## H/Si(001)-(2×1) with ε∥ = −3.0%, neutral Te atom on Si's site, 2.22 nm² cell
r²SCAN+rVV10 results
remark: this method missed its lab check; includes a rearrangement of the surface
segregation energy from layer 9 to layer 3 (beneath a dimer row), negative if favorable: -0.38 eV